Calculated properties

GW (G0W0@r²SCAN) gives α-quartz GeO2 [P3121] a calculated band gap of 6.51 eV. When it is measured, the band gap is 6.6 eV (hexagonal, quartz type).

GW (G0W0@HSE06) gives PbZnF6 [R-3] a calculated band gap of 4.15 eV.

WC predicts that zirconium dialuminide (ZrAl2) [P6/mmm] (-3% uniaxial strain along [1-100]) has a calculated band gap of 0.00 eV. When unstrained ZrAl2 (P63/mmc) is measured, the band gap is 0 eV (a metal, no gap).

HSE06 predicts that KRb2Br3 [P-3m1] has a calculated band gap of 5.43 eV.

PBEsol predicts that Li2HgSe [Fm-3m] has a calculated band gap of 0.00 eV.

GW (G0W0@r²SCAN) gives Al4Se3S3 [Cm] (+0.5% uniaxial strain along [001]) a calculated band gap of 2.67 eV.

MS-PBEl predicts that Ni4W [I4/m] (+2.4% uniaxial strain along [110], other dimensions held) has a calculated band gap of 0.00 eV.

HSE06 predicts that TiAgNaRb2Se4 [C222] has a calculated band gap of 2.35 eV.

PBE0 predicts that Al2SiS [I-42d] has a calculated band gap of 2.40 eV.

HSE06+D3(BJ) gives MgAl2F8 [C2/m] a calculated band gap of 9.30 eV.

HSE06 predicts that Ag3SO4F [P-43m] (-1% uniaxial strain along [110]) has a calculated band gap of 2.61 eV.

HISS gives AgPdZr4 [P4/mmm] a calculated band gap of 0.00 eV.

r2SCAN predicts that GaIn3P3As [Pm] (-1.5% biaxial strain in the (001) plane) has a calculated band gap of 0.89 eV.

LDA predicts that ZrNb3S5Te3 [P3m1] has a calculated band gap of 0.00 eV.

DD-RSH-CAM gives ferroelectric orthorhombic hafnium(IV) oxide a calculated band gap of 7.14 eV. Measurements on HfO2 (phase not stated) find a band gap of 5.8 eV.

DD-PBE0 predicts that B8 baria has a calculated band gap of 4.27 eV. As measured, BaO (Fm-3m) has a band gap of 4.2 eV (single crystal).

PBE0-1/3+SOC gives BiFrBr6 [R-3] (+2.25% biaxial strain in the (11-20) plane) a calculated band gap of 2.48 eV.

HSE06 gives columbium (Nb) [Fddd] (+1.5% biaxial strain in the (010) plane, other dimensions held) a calculated band gap of 0.00 eV. Measurements on unstrained Nb (Im-3m) find a band gap of 0 eV (a metal, no gap).

DD-RSH-CAM gives TlAg2PBr6 [R-3] a calculated band gap of 3.19 eV.

HSE06 gives Nb4TaCN4 [P-6m2] a calculated band gap of 0.00 eV.

HSE06 gives LaIr2P2 [I4/mmm] (at 6 GPa) a calculated band gap of 0.00 eV.

LAK gives RbInGeBr6 [P312] (remark: doubtful: it relaxed to a cell whose proportions differ from the given one's by over 8%) a calculated band gap of 2.63 eV.

r²SCAN0 predicts that SnGeSi4 [I-4m2] (-1.5% biaxial strain in the (001) plane) has a calculated band gap of 1.48 eV.

HSE06 predicts that BaGeF4 [P4/mmm] has a calculated band gap of 4.42 eV.

MS2 predicts that PbRhHfLi [F-43m] has a calculated band gap of 1.26 eV.

r²SCAN+D3(BJ) gives Zn6Te5S [Cm] a calculated band gap of 1.31 eV.

vdW-DF3-opt2 predicts that SrNiGe3 [I4mm] has a calculated band gap of 0.00 eV.

LDA predicts that AlB2N3 [Cm] (+2% biaxial strain in the (001) plane) has a calculated band gap of 2.65 eV.

WC gives HgK2SiS4 [I-42m] a calculated band gap of 1.06 eV.

HSE06 predicts that NiCu2W [Pmmm] (on the lattice of WPt2Ni) has a calculated band gap of 0.00 eV.

GW (G0W0@PBEsol) gives TiBi2ZnO6 [R3] a calculated band gap of 3.92 eV.

QSGW predicts that beryllium dihydride (BeH2) [I-42d] (-1.2% uniaxial strain along [100]) has a calculated band gap of 8.21 eV.